Formula & Space group & System & Functional & Remark & Result \\
\hline
monoclinic PrAs$_{2}$ & P2$_{1}$/c & - & DFT (r2SCAN) & without LO-TO splitting & top optical phonon 231 cm-1 \\
α-TeO$_{2}$ & P4$_{1}$2$_{1}$2 & - & DFT (r2SCAN) & - & rms displacement along one axis (O, 0 K) 6.4 pm; rms displacement along one axis (O, 300 K) 11.6 pm; rms displacement along one axis (Te, 0 K) 3.5 pm; rms displacement along one axis (Te, 300 K) 8.7 pm \\
cation-ordered wurtzite WZn$_{3}$N$_{4}$ & - & evaluated at temperature T = 600 K & DFT (r2SCAN) & - & lattice thermal conductivity (a) 16 W/(m K); lattice thermal conductivity (b) 14 W/(m K); lattice thermal conductivity (c) 18 W/(m K) \\
rhombohedral In$_{2}$MgSe$_{4}$ & R$\bar{3}$m & evaluated at temperature T = 600 K & r2SCAN+rVV10 & - & frequency below which heat is carried (50%) 44 cm-1; frequency below which heat is carried (90%) 80 cm-1 \\
HfTi2Pt4Sb4 & I-42m & holes & HSE06 + spin-orbit coupling & - & highest power factor over relaxation time (300 K) 16 ×10¹⁰ W/(m K² s); highest power factor over relaxation time (600 K) 41 ×10¹⁰ W/(m K² s); highest power factor over relaxation time (900 K) 56 ×10¹⁰ W/(m K² s) \\
monoclinic H$_{3}$PO$_{4}$ & P2$_{1}$/c & - & r2SCAN+rVV10 & - & isochoric specific heat at 298 K 0.960 J/(g K) \\
tetragonal CdBeGe$_{2}$P$_{4}$ & I$\bar{4}$ & - & DFT (r2SCAN) & - & rms displacement along one axis at 0 K (Be) 0.070 Å; rms displacement along one axis at 0 K (Cd) 0.041 Å; rms displacement along one axis at 0 K (Ge) 0.040 Å; rms displacement along one axis at 0 K (P) 0.047 Å \\
SrCuBi & P63/mmc & holes & r2SCAN + spin-orbit coupling & The undoped crystal's own electrons and holes change the coefficient by 10 μV/K or more up to 10¹⁹ per cm³ at 300 K, up to 10²⁰ at 600 K and up to 10²⁰ at 900 K, and the second set's often at heavier doping and lower temperature too. Those values, of which some even have their sign reversed, hang on the overlap, and on giving electrons and holes the same relaxation time. r2SCAN can close a real gap & Seebeck coefficient at 900 K (doping 1e+18 per cm³) -20 μV/K; Seebeck coefficient at 900 K (doping 1e+19 per cm³) -15 μV/K; Seebeck coefficient at 900 K (doping 1e+20 per cm³) 32 μV/K \\
cubic WSnCu$_{6}$S$_{8}$ & F$\bar{4}$3m & - & DFT (r2SCAN) & - & strongest Raman line 336 cm-1; strongest Raman line percent of area 65; strongest Raman line efficiency 25000 ×10⁻⁹ per cm per sr; total Raman efficiency 39000 ×10⁻⁹ per cm per sr; mean electronic permittivity 7.34 \\
monoclinic GaIn$_{7}$O$_{12}$ & C2/c & evaluated at temperature T = 300 K & DFT (r2SCAN) & - & lattice thermal conductivity (a) 8.7 W/(m K); lattice thermal conductivity (b) 9.1 W/(m K); lattice thermal conductivity (c) 9.1 W/(m K) \\
orthorhombic Ga$_{2}$BaTe$_{4}$ & Cccm & - & r2SCAN+rVV10 & - & rms displacement at 298 K (Ba, a) 0.151 Å; rms displacement at 298 K (Ba, b) 0.116 Å; rms displacement at 298 K (Ba, c) 0.120 Å; rms displacement at 298 K (Ga, a) 0.103 Å; rms displacement at 298 K (Ga, b) 0.128 Å; rms displacement at 298 K (Ga, c) 0.131 Å \\
BaSm2ZnO5 & Pnma & - & DFT (r2SCAN) & - & rms displacement along one axis at 0 K (Ba) 0.039 Å; rms displacement along one axis at 0 K (Sm) 0.030 Å; rms displacement along one axis at 0 K (Zn) 0.040 Å; rms displacement along one axis at 0 K (O) 0.060 Å \\